| Formula | Space group | Method | Mean distance between the sodium site and the 8 closest atoms [Å] |
|---|---|---|---|
| monoclinic Cs2Na2Cd2Te3Se | C2 | r2SCAN | 3.141 |